Calculated properties

bare β-Ga2O3(010), surface Ga atom (bonded to 3 O, and to Cl of the adsorbate; 0.2 Å below the adsorbate-free surface's top heavy atom) beside reacted AlMe2Cl (split into CH3AlCl (on Ga and O) and CH3 (on Ga)), coverage 0.73 per nm² by HSE06 ΔSCF on r2SCAN+rVV10 geometries (remark: its lab check passed, but had no case like this; the surface is metastable, as it has a lower form; other products may be lower) => Ga 2p3/2 core-level shift with respect to the substrate line 0.11 eV
bare GaN(10-10), surface Ga atom (bonded to 3 N, and to As of the adsorbate; 0.1 Å below the adsorbate-free surface's top heavy atom) beside intact adsorbed AsH3, coverage 1.01 per nm² by PBEsol ΔSCF on r2SCAN+rVV10 geometries (remark: its lab check passed, but had no case like this) => Ga 2p3/2 core-level shift with respect to the substrate line 0.39 eV